Simulation summary

With transition-state theory on optB88-vdW//r²SCAN+rVV10, we obtain for the reaction ZrCp(NMe2)3 → ZrC11H23N3* (in which the surface's N-Si bond parts; ZrCp(NMe2)3 = (cyclopentadienyl)tris(dimethylamido)zirconium) on NH2/NH-terminated amorphous Si3N4 (4.3 NH2/nm², 4.3 NH/nm²) (cell footprint 1.16 nm², gas pressure set to 10 Pa) (remark: r2SCAN+rVV10 missed its lab check on sticking probabilities; its edge-sharing tetrahedra may be unusually reactive; one patch of a glass that a learned potential made; the slab has a lower form; with estimated vibrations) a log10 of the forward rate constant from the adsorbed state (s⁻¹) at 250 °C of -4.6.
With transition-state theory on optB88-vdW//r²SCAN+rVV10, we obtain for the reaction O-[C4H12NSi]* + Mo(NtBu)2(NMe2)2 → O-Mo(NtBu)2(NMe2)* + [C4H12NSi]NMe2 (Mo(NtBu)2(NMe2)2 = bis(tert-butylimido)bis(dimethylamido)molybdenum) at a full inhibitor layer of bis(dimethylamino)dimethylsilane (bound by SiMe2(NMe2)2 + H* → SiC4H12N* + C2H7N; 2.1 per nm²) on amorphous SiO2 with 4.1 OH/nm² (cell footprint 1.45 nm², gas pressure set to 10 Pa) (remark: not checked against measurements; from a constrained structure, not a true saddle; one patch of a glass that a learned potential made; the slab has a lower form; with estimated vibrations) a log10 of the forward rate constant from the adsorbed state (s⁻¹) at 250 °C of -12.7.
With transition-state theory on rev-vdW-DF2//r²SCAN+rVV10, we obtain for the reaction AlHMe2 → AlMe2* + H* (AlHMe2 = hydridodimethylaluminium) on bare TiN(100) (1.16 nm² cell, gas at 10 Pa) (remark: this method missed its lab check on sticking probabilities; with estimated vibrations) a log10 of the forward rate constant from the adsorbed state (s⁻¹) at 250 °C of -3.8.
With transition-state theory on rev-vdW-DF2//r²SCAN+rVV10, we obtain for the reaction [C2H3O2]* + Ti(NMe2)4 → NMe2* + [C2H3O2]Ti(NMe2)3* (Ti(NMe2)4 = tetrakis(dimethylamido)titanium) at a full inhibitor layer of acetic acid (bound by AcOH → C2H3O2* + ½ H2; 7.6 per nm²) on clean Ru(0001) (cell footprint 1.57 nm², gas pressure set to 10 Pa) (remark: not checked against measurements; a surface atom is drawn up, over an unknown barrier; from a constrained structure, not a true saddle; its electronic state is in doubt; with estimated vibrations) a log10 of the forward rate constant from the adsorbed state (s⁻¹) at 250 °C of -51.7.
Calculations on the reaction WCl5 → WCl4* + Cl* on amorphous Al2O3 with 7.2 OH/nm² (cell footprint 1.11 nm², gas pressure set to 10 Pa) with transition-state theory on rev-vdW-DF2//r²SCAN+rVV10 (remark: this method missed its lab check on sticking probabilities; a higher saddle may lie on the way; an unconfirmed saddle; includes a surface proton's move; one patch of a glass that a learned potential made; other bonds change too; the adsorbed molecule has a nearly broken bond; the slab has a lower form; with estimated vibrations) yield a log10 of the forward rate constant from the adsorbed state (s⁻¹) at 250 °C of 8.1.
Calculations on the reaction SiMe3Cl → SiMe3* + Cl* (SiMe3Cl = chlorotrimethylsilane) on amorphous HfO2 with 6.7 OH per nm² (1.19 nm² cell, gas at 10 Pa) with transition-state theory on ωB97M-V//r²SCAN+rVV10 (remark: r2SCAN+rVV10 missed its lab check on sticking probabilities; a lower path may exist; one patch of a glass that a learned potential made; with estimated vibrations) yield a log10 of the forward rate constant from the adsorbed state (s⁻¹) at 250 °C of 2.1.
With transition-state theory on rev-vdW-DF2//r²SCAN+rVV10, we obtain for the reaction Zr(NMe2)4 → Zr(NMe2)3* + NMe2* (Zr(NMe2)4 = tetrakis(dimethylamido)zirconium) at a full inhibitor layer of bis(dimethylamino)dimethylsilane (bound by SiMe2(NMe2)2 → SiC4H12N* + C2H6N*; 1.3 per nm²) on clean W(110) (cell footprint 1.48 nm², gas pressure set to 10 Pa) (remark: not checked against measurements; the inhibitors move aside, over an unknown barrier; with estimated vibrations) a log10 of the forward rate constant from the adsorbed state (s⁻¹) at 250 °C of -10.2.
With transition-state theory on optB88-vdW//r²SCAN+rVV10, we obtain for the reaction Mo(NtBu)2(NMe2)2 → Mo(NtBu)(NMe2)2* + NtBu* (Mo(NtBu)2(NMe2)2 = bis(tert-butylimido)bis(dimethylamido)molybdenum) at a full inhibitor layer of bis(dimethylamino)dimethylsilane (bound by SiMe2(NMe2)2 → SiC6H17N2* + ½ H2; 2.0 per nm²) on clean Mo(110) (cell footprint 1.54 nm², gas pressure set to 10 Pa) (remark: not checked against measurements; from a constrained structure, not a true saddle; its electronic state is in doubt; with estimated vibrations) a log10 of the forward rate constant from the adsorbed state (s⁻¹) at 250 °C of -50.1.
Calculations on the reaction MoCl5 → MoCl4* + Cl* at a full inhibitor layer of aniline (bound by aniline + OH* → C6H6N* + H2O; 2.7 per nm²) on Mo native oxide, modeled as a-MoO3 with 4.1 OH/nm² (cell footprint 1.46 nm², gas pressure set to 10 Pa) with transition-state theory on optB88-vdW//r²SCAN+rVV10 (remark: not checked against measurements; a structure isn't fully relaxed; from a constrained structure, not a true saddle; one patch of a glass that a learned potential made; with estimated vibrations) yield a log10 of the forward rate constant from the adsorbed state (s⁻¹) at 400 °C of 10.3.
With transition-state theory on optB88-vdW//r²SCAN+rVV10, we obtain for the reaction benzotriazole → C6H4N3* + H* (by C-H scission) on bare Cu(111) (0.88 nm² cell, gas at 10 Pa) (remark: r2SCAN+rVV10 missed its lab check on sticking probabilities; with estimated vibrations) a log10 of the forward rate constant from the adsorbed state (s⁻¹) at 250 °C of 2.7.
With transition-state theory on rev-vdW-DF2//r²SCAN+rVV10, we obtain for the reaction [C6H6N]* + Ru(EtCp)2 → EtCp* + [C6H6N]Ru(EtCp) (Ru(EtCp)2 = bis(ethylcyclopentadienyl)ruthenium) at a full inhibitor layer of aniline (bound by aniline + OH* → C6H6N* + H2O; 4.2 per nm²) on OH-covered Cu2O(100) (5.6 bridging OH per nm²), a model for native Cu oxide (cell footprint 1.43 nm², gas pressure set to 10 Pa) (remark: not checked against measurements; a surface atom is drawn up, over an unknown barrier; from a constrained structure, not a true saddle; with estimated vibrations) a log10 of the forward rate constant from the adsorbed state (s⁻¹) at 250 °C of -36.6.